Relaxed structures from a DFT study of Bi on Zn's site in MgZn7Se8 (F-43m)

They can include metastable forms and reference structures, such as a clean host or a free molecule. Learned potentials proposed many of the starting structures, and made any amorphous part.

A periodic cell (BiMg4Se32Zn27, charge -1), relaxed in r2SCAN with forces of up to 0.14 eV/Å left:
64
Lattice="0 11.4043 0 -11.4043 0 0 0 0 11.4043" pbc="T T T"
Zn -8.584 2.82 0.001
Zn -2.862 2.832 0.028
Zn -8.572 8.543 0.028
Se -4.307 1.379 1.378
Se -1.414 4.277 1.394
Se -10.026 7.098 1.378
Se -4.247 7.157 1.389
Se -7.126 9.989 1.394
Se -9.967 1.437 1.459
Se -7.184 4.22 1.462
Se -1.472 9.933 1.45
Zn -2.86 0.02 2.824
Zn -5.778 2.735 2.814
Zn -0.034 2.839 2.835
Zn -8.67 5.626 2.814
Zn -11.385 8.544 2.824
Zn -8.565 11.37 2.835
Zn -2.88 5.748 2.859
Zn -5.655 8.524 2.86
Se -4.038 3.925 4.018
Se -7.48 7.367 4.018
Se -1.404 7.159 4.221
Se -4.245 10 4.222
Se -7.222 1.43 4.261
Se -1.396 1.375 4.268
Se -9.974 4.182 4.261
Se -10.029 10.009 4.268
Bi -5.191 6.215 5.171
Zn -2.884 8.52 5.627
Mg -5.722 0.001 5.702
Zn -2.818 2.734 5.748
Mg -11.403 5.683 5.702
Zn -8.67 8.587 5.748
Zn -0.014 11.391 5.714
Zn -8.577 2.827 5.798
Se -1.422 9.982 7.105
Se -10.019 1.385 7.152
Se -4.273 1.434 7.191
Se -7.207 4.197 7.19
Se -1.482 4.225 7.165
Se -9.97 7.132 7.191
Se -7.18 9.922 7.165
Se -4.038 7.366 7.46
Zn -0.032 8.546 8.538
Zn -2.858 11.372 8.539
Zn -5.8 2.831 8.55
Zn -0.028 2.82 8.563
Zn -8.573 5.604 8.55
Zn -8.584 11.377 8.563
Zn -2.822 5.634 8.659
Zn -5.77 8.582 8.659
Se -1.484 1.437 9.949
Se -9.967 9.92 9.949
Se -7.171 1.393 9.988
Se -10.011 4.234 9.988
Se -4.273 4.184 9.958
Se -7.22 7.132 9.958
Se -1.394 7.118 10.005
Se -4.287 10.01 10.005
Mg -5.724 5.68 11.384
Zn -0.008 5.667 11.382
Zn -2.857 8.547 11.371
Zn -5.737 11.396 11.383
Mg -0.014 11.39 11.398

A periodic cell (BiMg8Se64Zn55, charge +1), relaxed in r2SCAN:
128
Lattice="-11.4043 0 11.4043 0 11.4043 11.4043 -11.4043 11.4043 0" pbc="T T T"
Zn -2.84 2.839 0.014
Mg -5.702 5.697 0.012
Zn -8.568 8.567 0.019
Zn -2.84 0.015 2.841
Zn -0.015 2.839 2.841
Zn -11.393 8.564 2.844
Zn -8.565 11.393 2.844
Zn -5.703 2.854 2.857
Zn -8.552 5.704 2.856
Zn -2.856 5.703 2.857
Zn -5.705 8.55 2.856
Se -4.278 4.274 4.279
Se -7.129 7.125 4.28
Se -9.977 9.974 4.279
Se -12.833 12.83 4.279
Mg -5.704 0.007 5.706
Zn -8.552 2.854 5.706
Zn -2.856 2.854 5.704
Mg -11.394 5.696 5.706
Zn -5.704 5.702 5.705
Mg -0.011 5.697 5.704
Zn -2.856 8.55 5.705
Zn -14.174 8.636 5.668
Zn -8.553 8.55 5.704
Zn -11.405 11.404 5.691
Mg -5.703 11.39 5.704
Zn -8.633 14.177 5.674
Se -7.13 4.274 7.131
Se -4.278 7.125 7.131
Se -12.804 10.005 7.147
Se -10.009 12.799 7.147
Se -9.945 7.158 7.163
Se -7.162 9.94 7.163
Se -15.651 12.864 7.163
Se -12.868 15.646 7.163
Zn -8.57 0.017 8.57
Zn -11.396 2.84 8.568
Zn -5.705 2.854 8.552
Zn -14.18 5.674 8.631
Zn -8.553 5.702 8.553
Zn -2.856 5.704 8.553
Zn -5.704 8.55 8.553
Zn -17.149 8.639 8.642
Zn -11.391 8.552 8.555
Zn -0.019 8.568 8.569
Zn -14.259 11.423 8.556
Zn -8.554 11.389 8.555
Zn -2.844 11.395 8.565
Zn -5.675 14.178 8.632
Zn -11.423 14.256 8.557
Zn -8.641 17.147 8.641
Se -7.162 7.157 9.947
Se -9.947 9.943 9.949
Se -15.648 15.644 9.944
Se -9.979 4.273 9.979
Se -12.804 7.14 10.011
Se -15.667 10.005 10.011
Se -4.278 9.974 9.977
Se -18.535 12.83 9.98
Se -7.144 12.798 10.011
Se -12.862 12.858 9.951
Se -10.009 15.662 10.011
Se -12.835 18.53 9.979
Zn -8.569 2.838 11.394
Zn -11.405 5.685 11.408
Mg -5.704 5.696 11.395
Zn -14.259 8.553 11.424
Zn -8.553 8.552 11.391
Zn -2.843 8.564 11.393
Zn -17.124 11.404 11.408
Mg -11.404 11.4 11.406
Zn -5.688 11.404 11.406
Zn -14.256 14.254 11.39
Zn -8.555 14.256 11.424
Zn -11.405 17.12 11.406
Mg -11.407 22.803 11.409
Se -12.835 4.274 12.836
Se -10.008 7.141 12.807
Se -18.534 9.974 12.837
Se -7.145 10.004 12.807
Se -15.666 12.796 12.802
Se -4.277 12.831 12.835
Se -12.8 15.661 12.802
Se -9.978 18.53 12.836
Se -15.65 7.158 12.868
Se -12.862 9.945 12.863
Se -21.353 12.859 12.865
Se -9.949 12.858 12.864
Se -18.572 15.64 12.856
Se -7.162 15.646 12.869
Se -15.646 18.567 12.852
Se -12.865 21.346 12.866
Zn -8.631 5.672 14.18
Zn -5.666 8.634 14.176
Zn -17.137 14.175 14.176
Zn -14.169 17.145 14.17
Zn -11.424 8.553 14.26
Zn -14.256 11.388 14.257
Zn -8.555 11.423 14.26
Zn -11.389 14.254 14.257
Se -15.481 15.491 15.479
Se -18.711 18.717 15.51
Se -15.648 9.94 15.649
Se -18.568 12.854 15.648
Se -21.359 15.641 15.644
Se -9.943 15.644 15.649
Se -12.852 18.566 15.648
Se -15.643 21.361 15.644
Se -12.866 7.157 15.652
Se -10.008 10.004 15.668
Se -12.8 12.796 15.667
Se -7.161 12.864 15.652
Zn -8.639 8.637 17.15
Zn -11.406 11.403 17.126
Zn -14.177 14.177 17.135
Bi -17.102 17.09 17.111
Se -12.837 9.974 18.535
Se -9.98 12.831 18.536
Se -15.647 12.855 18.568
Se -12.858 15.641 18.572
Se -21.367 18.57 18.573
Se -18.575 21.363 18.576
Se -18.734 15.496 18.732
Se -15.504 18.726 18.717
Se -12.864 12.858 21.354
Se -15.643 15.641 21.359
Se -18.572 18.569 21.368
Se -21.353 21.348 21.354

A periodic cell (BiMg8Se64Zn55, charge -1), relaxed in r2SCAN:
128
Lattice="-11.4043 0 11.4043 0 11.4043 11.4043 -11.4043 11.4043 0" pbc="T T T"
Mg -0.008 0.008 0.008
Zn -8.593 8.587 0.051
Zn -2.848 0.01 2.85
Zn -2.863 5.707 2.844
Zn -5.719 8.538 2.836
Se -4.285 4.265 4.267
Se -7.145 7.111 4.265
Se -9.973 9.98 4.261
Se -12.827 12.838 4.272
Zn -14.079 8.593 5.639
Zn -2.862 2.846 5.704
Zn -5.72 5.688 5.687
Zn -8.566 8.544 5.69
Zn -2.867 8.547 5.69
Mg -17.086 11.394 5.704
Zn -11.383 11.421 5.69
Mg -5.704 11.405 5.701
Zn -8.585 14.19 5.672
Mg -11.402 17.109 5.71
Se -7.143 4.264 7.116
Se -4.291 7.114 7.116
Se -12.765 10.042 7.133
Se -9.994 12.807 7.134
Se -9.95 7.152 7.155
Se -7.165 9.935 7.15
Se -15.642 12.855 7.166
Se -12.871 15.645 7.155
Zn -5.718 2.837 8.539
Zn -8.56 5.696 8.548
Zn -2.868 5.693 8.548
Zn -5.708 8.547 8.547
Zn -0.018 8.55 8.548
Zn -8.594 0.054 8.592
Zn -14.103 5.664 8.585
Zn -11.408 8.553 8.554
Zn -14.323 11.33 8.609
Zn -8.551 11.394 8.552
Zn -11.444 14.222 8.55
Zn -5.671 14.18 8.613
Zn -8.67 17.083 8.663
Se -7.159 7.149 9.943
Se -15.796 9.898 9.899
Se -9.937 9.94 9.947
Se -12.889 12.827 9.933
Se -15.661 15.638 9.938
Se -9.974 4.263 9.981
Se -12.768 7.131 10.046
Se -4.277 9.971 9.97
Se -18.532 12.834 9.996
Se -7.132 12.79 10.015
Se -10.077 15.631 10.033
Se -12.848 18.529 9.971
Zn -14.324 8.61 11.331
Zn -17.048 11.348 11.349
Zn -14.254 2.861 11.399
Mg -17.094 5.695 11.405
Zn -11.381 5.691 11.422
Zn -8.549 8.55 11.4
Zn -2.856 8.551 11.401
Mg -11.42 11.39 11.397
Zn -5.689 11.399 11.405
Zn -14.266 14.229 11.387
Zn -8.571 14.245 11.403
Zn -19.945 14.258 11.413
Mg -17.105 17.1 11.412
Zn -11.444 17.106 11.419
Se -12.83 4.272 12.836
Se -9.987 7.13 12.821
Se -12.891 9.928 12.834
Se -18.533 9.99 12.834
Se -7.13 10.005 12.804
Se -15.682 12.784 12.787
Se -4.27 12.834 12.827
Se -12.826 15.648 12.794
Se -10.002 18.523 12.836
Se -15.646 7.163 12.855
Se -9.955 12.848 12.854
Se -21.35 12.866 12.867
Se -18.552 15.633 12.872
Se -7.166 15.634 12.852
Se -15.629 18.552 12.857
Se -12.869 21.353 12.86
Zn -8.573 5.679 14.213
Zn -11.443 8.549 14.225
Zn -5.656 8.612 14.181
Zn -14.268 11.388 14.232
Zn -17.033 14.233 14.23
Zn -11.423 14.237 14.238
Zn -5.718 14.246 14.247
Zn -14.247 17.029 14.232
Zn -8.571 17.089 14.241
Zn -11.4 19.959 14.242
Zn -11.403 2.856 14.255
Zn -19.943 11.412 14.254
Zn -8.566 11.408 14.25
Se -18.747 18.788 15.461
Se -12.869 7.149 15.649
Se -15.663 9.934 15.64
Se -10.072 10.031 15.635
Se -7.158 12.847 15.645
Se -18.548 12.866 15.632
Se -15.604 15.593 15.572
Se -9.957 15.629 15.633
Se -12.827 18.529 15.586
Se -12.832 12.798 15.655
Se -21.344 15.648 15.652
Se -15.614 21.338 15.652
Zn -14.264 14.25 17.022
Zn -8.665 8.671 17.09
Zn -11.445 11.422 17.108
Zn -8.568 14.242 17.089
Mg -11.41 17.095 17.101
Bi -17.394 17.559 17.604
Se -12.849 9.97 18.53
Se -10.003 12.836 18.526
Se -12.844 15.593 18.533
Se -18.667 21.454 18.531
Se -15.637 12.863 18.55
Se -21.358 18.571 18.571
Se -18.786 15.425 18.798
Se -15.202 18.863 18.831
Zn -17.643 19.479 19.49
Zn -14.262 11.409 19.949
Zn -11.406 14.253 19.956
Se -15.627 15.658 21.33
Se -12.869 12.861 21.351
Se -21.376 21.354 21.356
Se -18.675 18.516 21.459

A periodic cell (BiMg8Se64Zn55, atomic moments summing to 0.7 μB), relaxed in r2SCAN:
128
Lattice="-11.4043 0 11.4043 0 11.4043 11.4043 -11.4043 11.4043 0" pbc="T T T"
Zn -0.011 2.841 2.846
Zn -8.552 5.7 2.85
Zn -5.706 8.551 2.85
Zn -8.566 11.394 2.849
Zn -5.706 2.853 2.851
Zn -2.854 5.7 2.851
Se -4.279 4.273 4.276
Se -7.13 7.124 4.276
Se -9.981 9.968 4.273
Se -12.837 12.828 4.273
Zn -2.853 2.853 5.702
Zn -5.704 5.701 5.701
Mg 0 5.698 5.699
Zn -14.188 8.626 5.705
Zn -8.553 8.552 5.702
Zn -2.854 8.55 5.701
Zn -11.378 11.431 5.686
Mg -5.701 11.4 5.699
Zn -8.547 14.264 5.742
Se -7.13 4.272 7.128
Se -4.279 7.123 7.127
Se -12.776 10.03 7.134
Se -9.979 12.827 7.129
Se -9.946 7.155 7.158
Se -7.161 9.942 7.158
Se -15.651 12.861 7.159
Se -12.865 15.646 7.158
Zn -2.854 5.7 8.549
Zn -5.706 8.551 8.55
Zn -8.55 11.41 8.548
Zn -11.401 14.258 8.549
Zn -5.75 14.269 8.536
Zn -8.551 17.065 8.544
Zn -8.57 0.009 8.564
Zn -5.705 2.85 8.552
Zn -14.195 5.661 8.647
Zn -8.555 5.701 8.552
Zn -11.393 8.559 8.55
Zn -0.013 8.553 8.56
Zn -14.25 11.417 8.551
Zn -2.856 11.399 8.557
Zn -17.169 8.625 8.666
Se -7.16 7.154 9.945
Se -9.94 9.95 9.939
Se -12.855 12.863 9.941
Se -15.65 15.644 9.943
Se -9.98 4.266 9.973
Se -12.791 7.135 10.011
Se -15.67 10.014 10.013
Se -4.276 9.97 9.975
Se -18.539 12.829 9.977
Se -7.13 12.829 9.975
Se -9.98 15.674 9.977
Se -12.839 18.531 9.977
Zn -8.569 2.838 11.396
Zn -11.409 5.68 11.404
Zn -14.257 8.55 11.412
Zn -2.858 8.549 11.402
Zn -8.553 8.557 11.39
Zn -17.126 11.398 11.403
Mg -11.403 11.4 11.402
Zn -5.689 11.431 11.375
Zn -2.855 14.248 11.405
Zn -14.25 14.254 11.39
Zn -8.55 14.259 11.396
Mg -17.11 17.097 11.402
Zn -11.378 17.12 11.375
Mg -5.701 17.103 11.402
Zn -8.566 19.956 11.412
Mg -11.413 22.798 11.407
Se -12.838 4.266 12.831
Se -10.013 7.132 12.789
Se -18.541 9.97 12.833
Se -7.136 10.029 12.774
Se -15.672 12.787 12.785
Se -4.276 12.829 12.833
Se -12.774 15.67 12.771
Se -9.981 18.531 12.837
Se -15.651 7.156 12.864
Se -12.863 9.941 12.86
Se -21.359 12.853 12.861
Se -9.941 12.864 12.852
Se -18.577 15.633 12.858
Se -7.161 15.646 12.863
Se -15.654 18.558 12.864
Se -12.871 21.341 12.866
Zn -8.653 5.653 14.19
Zn -5.71 8.623 14.184
Zn -8.552 11.417 14.247
Zn -17.164 14.142 14.181
Zn -11.393 14.255 14.246
Zn -14.186 17.095 14.178
Zn -11.415 8.548 14.253
Zn -14.258 11.393 14.252
Zn -2.854 11.406 14.254
Zn -11.409 19.953 14.259
Se -15.429 15.356 15.414
Se -18.834 18.778 15.447
Se -12.866 7.155 15.649
Se -15.65 9.939 15.646
Se -9.945 15.645 15.648
Se -15.652 21.347 15.647
Se -10.014 10.012 15.666
Se -18.591 12.845 15.658
Se -12.789 12.788 15.666
Se -7.16 12.86 15.65
Se -21.364 15.621 15.653
Se -12.872 18.556 15.65
Bi -16.7 17.488 16.703
Zn -11.407 11.399 17.119
Zn -14.19 14.151 17.147
Zn -8.555 14.254 17.106
Mg -11.404 17.1 17.107
Mg -17.11 22.805 17.11
Zn -8.664 8.624 17.162
Se -12.837 9.972 18.536
Se -9.982 12.83 18.535
Se -15.661 12.852 18.582
Se -12.867 15.638 18.569
Se -18.569 15.657 18.558
Se -21.368 18.553 18.588
Se -18.58 21.355 18.577
Se -15.449 18.789 18.836
Zn -11.407 14.245 19.964
Se -12.867 12.854 21.353
Se -15.659 15.625 21.354
Se -18.593 18.55 21.366
Se -21.357 21.345 21.353

A periodic cell (BiMg8Se64Zn55, charge +2, atomic moments summing to 0.7 μB), relaxed in r2SCAN:
128
Lattice="-11.4043 0 11.4043 0 11.4043 11.4043 -11.4043 11.4043 0" pbc="T T T"
Zn -2.829 2.833 0.017
Mg -5.699 5.7 0.017
Zn -8.569 8.573 0.017
Zn -2.83 0.021 2.829
Zn -0.017 2.834 2.829
Zn -11.383 8.573 2.83
Zn -8.57 11.387 2.829
Zn -5.696 2.861 2.852
Zn -8.545 5.711 2.85
Zn -2.853 5.704 2.852
Zn -5.702 8.553 2.851
Se -4.273 4.279 4.272
Se -7.124 7.13 4.272
Se -9.973 9.976 4.272
Se -12.831 12.834 4.272
Zn -14.153 8.652 5.631
Zn -8.645 14.16 5.632
Mg -5.698 0.021 5.698
Zn -8.544 2.862 5.698
Zn -2.853 2.861 5.694
Mg -11.379 5.702 5.698
Zn -5.698 5.708 5.697
Mg -0.016 5.7 5.699
Zn -8.545 8.553 5.694
Zn -2.852 8.552 5.701
Zn -11.401 11.409 5.673
Mg -5.699 11.383 5.7
Se -7.123 4.28 7.122
Se -4.273 7.13 7.123
Se -12.805 10.004 7.141
Se -9.996 12.811 7.141
Se -9.937 7.163 7.154
Se -7.159 9.941 7.158
Se -15.645 12.872 7.154
Se -12.866 15.649 7.157
Zn -5.7 2.862 8.542
Zn -8.544 5.706 8.542
Zn -2.851 5.711 8.543
Zn -11.375 8.557 8.541
Zn -5.695 8.553 8.544
Zn -14.254 11.437 8.545
Zn -8.55 11.384 8.544
Zn -11.427 14.261 8.548
Zn -8.569 0.022 8.569
Zn -11.381 2.833 8.57
Zn -14.154 5.635 8.646
Zn -0.017 8.573 8.568
Zn -17.17 8.653 8.649
Zn -2.829 11.387 8.57
Zn -5.632 14.16 8.645
Zn -8.647 17.171 8.647
Se -7.155 7.162 9.936
Se -9.944 9.95 9.942
Se -12.857 12.863 9.946
Se -15.643 15.651 9.933
Se -9.971 4.279 9.971
Se -12.806 7.15 9.996
Se -15.659 10.004 9.997
Se -4.273 9.976 9.973
Se -18.528 12.835 9.97
Se -7.144 12.812 9.994
Se -9.997 15.664 9.995
Se -12.829 18.533 9.973
Zn -8.571 2.833 11.381
Zn -11.403 5.679 11.399
Mg -5.698 5.702 11.378
Zn -14.26 8.555 11.427
Zn -8.545 8.555 11.372
Zn -2.83 8.574 11.382
Mg -22.804 11.402 11.401
Zn -17.127 11.41 11.402
Mg -11.403 11.403 11.403
Zn -5.675 11.411 11.397
Zn -14.253 14.265 11.375
Zn -8.551 14.263 11.425
Zn -11.401 17.131 11.399
Se -12.829 4.277 12.83
Se -9.999 7.15 12.803
Se -18.528 9.977 12.829
Se -7.144 10.004 12.802
Se -15.66 12.814 12.807
Se -4.274 12.833 12.83
Se -18.567 15.643 12.837
Se -12.808 15.667 12.806
Se -9.973 18.533 12.829
Se -15.642 18.569 12.838
Se -15.647 7.161 12.865
Se -12.862 9.949 12.861
Se -21.349 12.862 12.858
Se -9.947 12.864 12.856
Se -7.159 15.649 12.866
Se -12.86 21.351 12.859
Zn -5.632 8.654 14.149
Zn -8.648 5.635 14.151
Zn -17.171 14.163 14.158
Zn -14.158 17.174 14.156
Zn -11.43 8.554 14.258
Zn -14.259 11.386 14.256
Zn -8.547 11.438 14.253
Zn -11.378 14.267 14.251
Se -15.528 15.528 15.528
Se -18.696 18.697 15.507
Se -12.865 7.16 15.647
Se -15.645 9.94 15.645
Se -18.566 12.841 15.64
Se -7.155 12.871 15.645
Se -21.366 15.643 15.638
Se -9.935 15.651 15.642
Se -12.84 18.569 15.641
Se -15.641 21.368 15.639
Se -9.999 10.005 15.657
Se -12.809 12.815 15.659
Zn -11.404 11.411 17.126
Bi -17.108 17.122 17.102
Zn -8.651 8.655 17.168
Zn -14.159 14.163 17.171
Se -12.828 9.977 18.528
Se -9.971 12.835 18.527
Se -15.639 12.841 18.567
Se -12.838 15.643 18.567
Se -21.365 18.569 18.565
Se -18.566 21.37 18.565
Se -18.681 15.522 18.683
Se -15.513 18.692 18.693
Se -12.858 12.861 21.349
Se -21.346 21.35 21.346
Se -15.638 15.642 21.367
Se -18.565 18.569 21.367

A periodic cell (BiMg4Se32Zn27, charge -1), relaxed in r2SCAN with forces of up to 0.13 eV/Å left:
64
Lattice="0 11.4043 0 -11.4043 0 0 0 0 11.4043" pbc="T T T"
Zn -8.577 8.527 0.029
Zn -2.829 8.558 0.022
Se -1.392 4.276 1.347
Se -7.124 10.049 1.327
Se -4.246 1.375 1.361
Se -9.948 1.462 1.433
Se -7.152 4.2 1.354
Se -9.951 7.057 1.433
Se -4.25 7.169 1.47
Se -1.418 9.934 1.457
Zn -5.725 2.8 2.768
Zn -0.041 2.837 2.809
Zn -2.764 5.722 2.797
Zn -11.36 8.511 2.831
Zn -5.679 8.681 2.786
Zn -8.563 11.383 2.82
Zn -2.839 11.38 2.825
Zn -8.422 5.545 2.969
Se -3.972 3.983 4.003
Se -7.496 7.616 3.969
Se -7.162 1.429 4.203
Se -1.412 1.396 4.244
Se -10.031 4.211 4.227
Se -1.462 7.189 4.241
Se -4.21 9.95 4.245
Se -10.045 10.047 4.26
Bi -6.215 5.349 5.042
Zn -8.558 2.86 5.63
Mg -5.695 0.001 5.678
Zn -0.03 0.025 5.69
Zn -2.749 2.808 5.741
Mg -0.015 5.718 5.688
Zn -2.873 8.53 5.776
Zn -8.629 8.728 5.786
Se -9.994 1.411 7.095
Se -4.22 1.458 7.149
Se -1.404 9.992 7.116
Se -1.443 4.265 7.179
Se -9.953 7.191 7.152
Se -4.215 7.157 7.206
Se -7.118 9.979 7.2
Se -7.307 4.11 7.33
Zn -8.559 0.022 8.531
Zn -11.379 2.851 8.523
Zn -2.824 11.391 8.541
Zn -5.648 2.828 8.592
Zn -8.588 5.756 8.607
Zn -2.822 5.79 8.574
Zn -5.609 8.541 8.558
Zn -0.005 8.584 8.564
Se -1.434 1.457 9.914
Se -4.202 4.253 9.934
Se -7.152 7.197 9.945
Se -9.924 9.952 9.94
Se -7.121 1.412 9.957
Se -10.002 4.283 9.969
Se -1.385 7.16 10.008
Se -4.23 9.988 9.984
Zn -5.669 0.011 11.342
Zn -8.572 2.831 11.342
Zn -2.835 2.834 11.376
Zn -11.375 5.732 11.396
Mg -5.691 5.708 11.368
Mg -11.397 11.401 11.384

A periodic cell (BiMg4Se32Zn27, charge +2, net moment 1 μB), relaxed in HSE06:
64
Lattice="0 11.4043 0 -11.4043 0 0 0 0 11.4043" pbc="T T T"
Zn -8.563 2.84 0.007
Zn -0.005 5.705 0
Zn -5.698 11.399 0
Se -4.263 1.415 1.406
Se -7.155 4.249 1.434
Se -1.415 4.264 1.41
Se -9.989 7.141 1.405
Se -4.24 7.164 1.431
Se -7.14 9.989 1.41
Se -1.449 9.955 1.445
Se -9.948 1.456 1.456
Zn -8.561 0.002 2.84
Zn -2.837 0 2.832
Zn -11.402 2.843 2.841
Zn -5.766 2.766 2.759
Zn -8.639 5.637 2.758
Zn -2.766 5.775 2.761
Zn -11.403 8.568 2.831
Zn -5.63 8.638 2.761
Se -4.13 4.14 4.125
Se -7.265 7.274 4.125
Se -7.158 1.445 4.241
Se -9.958 4.246 4.242
Se -1.435 7.163 4.235
Se -4.241 9.968 4.236
Se -1.412 1.416 4.258
Se -9.988 9.992 4.257
Zn -8.653 2.75 5.634
Zn -2.768 8.636 5.623
Mg -5.699 0.004 5.694
Mg -11.401 5.705 5.695
Bi -5.724 5.681 5.716
Zn -0.005 11.399 5.692
Zn -2.764 2.766 5.763
Zn -8.638 8.64 5.762
Se -10 1.403 7.142
Se -1.415 9.988 7.133
Se -4.246 1.445 7.154
Se -1.438 4.249 7.151
Se -9.958 7.158 7.154
Se -7.155 9.965 7.15
Se -7.3 4.102 7.297
Se -4.132 7.272 7.258
Zn -2.844 0.001 8.556
Zn -0.01 2.839 8.559
Zn -2.764 5.636 8.634
Zn -8.653 5.764 8.649
Zn -11.402 8.559 8.556
Zn -5.767 8.639 8.633
Zn -8.564 11.393 8.559
Zn -5.637 2.75 8.651
Se -1.459 1.454 9.944
Se -9.949 9.944 9.943
Se -7.148 1.404 9.995
Se -4.246 4.245 9.956
Se -10 4.256 9.995
Se -1.411 7.141 9.983
Se -7.158 7.157 9.954
Se -4.263 9.993 9.983
Mg -11.398 0.005 11.395
Zn -2.843 2.841 11.398
Mg -5.699 5.705 11.397
Zn -8.562 8.56 11.396
Zn -2.836 8.568 11.399

A periodic cell (BiMg4Se32Zn27, charge +1), relaxed in HSE06:
64
Lattice="0 11.4043 0 -11.4043 0 0 0 0 11.4043" pbc="T T T"
Zn -2.855 8.55 0.008
Se -9.956 1.45 1.443
Se -4.266 1.39 1.394
Se -7.168 4.238 1.439
Se -1.405 4.258 1.39
Se -10.017 7.14 1.393
Se -1.462 9.944 1.448
Se -7.148 10.001 1.389
Se -4.256 7.149 1.455
Zn -5.753 2.755 2.76
Zn -0.011 2.83 2.833
Zn -8.65 5.656 2.759
Zn -2.794 5.709 2.779
Zn -0.026 8.548 2.842
Zn -5.695 8.613 2.777
Zn -8.577 11.393 2.832
Zn -2.857 11.382 2.842
Se -4.107 4.053 4.088
Se -7.353 7.302 4.085
Se -7.172 1.435 4.233
Se -9.969 4.235 4.232
Se -1.472 7.149 4.243
Se -4.256 9.934 4.242
Se -1.41 1.39 4.251
Se -10.018 9.996 4.251
Zn -8.631 2.774 5.652
Zn -2.778 2.756 5.735
Bi -5.679 5.729 5.667
Mg -0.008 5.697 5.692
Zn -8.65 8.629 5.733
Zn -2.792 8.613 5.684
Mg -5.708 11.397 5.692
Zn -0.004 11.403 5.692
Se -10 1.405 7.131
Se -1.403 10.002 7.133
Se -4.249 1.436 7.155
Se -1.458 4.239 7.151
Se -9.968 7.156 7.154
Se -7.166 9.947 7.15
Se -7.278 4.126 7.262
Se -4.1 7.305 7.342
Zn -8.566 11.395 8.55
Zn -5.668 2.775 8.617
Zn -0.011 2.838 8.55
Zn -8.63 5.736 8.616
Zn -2.774 5.657 8.637
Zn -5.748 8.63 8.637
Zn -0.007 8.557 8.558
Zn -2.848 11.396 8.56
Se -1.459 1.452 9.94
Se -9.953 9.946 9.939
Se -7.147 1.404 9.985
Se -4.248 4.235 9.954
Se -10.002 4.259 9.985
Se -1.406 7.141 10.002
Se -7.17 7.156 9.954
Se -4.265 9.999 10.002
Zn -5.708 -0.001 11.393
Zn -8.57 2.836 11.396
Zn -2.849 2.831 11.4
Mg -5.708 5.697 11.399
Zn -0.003 5.697 11.394
Zn -8.574 8.556 11.398
Mg -0.007 11.398 11.394

A periodic cell (BiMg4Se32Zn27, charge -1), relaxed in HSE06 with forces of up to 0.13 eV/Å left:
64
Lattice="0 11.4043 0 -11.4043 0 0 0 0 11.4043" pbc="T T T"
Mg -11.398 0.011 0.016
Zn -2.819 2.83 0.018
Zn -8.525 2.852 0.011
Zn -11.384 5.705 0.047
Mg -5.648 5.71 0.003
Zn -8.555 8.608 0.05
Se -4.237 1.379 1.394
Se -7.106 4.23 1.445
Se -1.395 4.266 1.422
Se -9.98 7.146 1.421
Se -1.464 9.939 1.427
Se -7.1 10.05 1.399
Se -9.928 1.465 1.458
Se -4.202 7.158 1.463
Zn -5.619 2.809 2.821
Zn -8.571 5.658 2.769
Zn -5.669 8.604 2.774
Zn -0.023 8.554 2.828
Zn -2.832 11.382 2.848
Zn -8.539 0.004 2.853
Zn -11.394 2.848 2.852
Zn -2.866 5.62 2.866
Se -7.388 7.38 4.02
Se -7.125 1.45 4.224
Se -9.925 4.249 4.242
Se -4.208 4.151 4.203
Se -1.431 7.128 4.213
Se -10.047 10.04 4.233
Se -1.39 1.402 4.253
Se -4.213 9.92 4.267
Zn -2.839 2.816 5.639
Mg -5.658 0.016 5.7
Zn -11.376 0.057 5.71
Zn -8.537 2.817 5.669
Mg -11.381 5.718 5.709
Zn -2.692 8.593 5.695
Zn -8.65 8.662 5.691
Bi -5.939 6.281 6.142
Se -9.956 1.453 7.136
Se -1.403 4.192 7.12
Se -7.234 10.063 7.112
Se -1.34 10.062 7.147
Se -4.192 1.438 7.168
Se -9.933 7.17 7.174
Se -7.265 4.119 7.32
Se -3.767 7.458 7.533
Zn -6.19 8.119 8.108
Zn -8.55 0.063 8.597
Zn -5.633 2.79 8.596
Zn -0.006 2.816 8.563
Zn -2.653 5.629 8.618
Zn -11.396 8.566 8.567
Zn -2.894 11.322 8.625
Zn -8.626 5.681 8.655
Se -1.457 1.429 9.948
Se -4.189 4.248 9.95
Se -4.371 9.899 9.909
Se -7.094 1.429 10.019
Se -10.029 4.232 10.032
Se -9.932 9.976 9.961
Se -7.226 7.124 10.052
Se -1.34 7.145 10.055
Zn -2.904 8.599 11.336
Zn -5.606 11.367 11.347
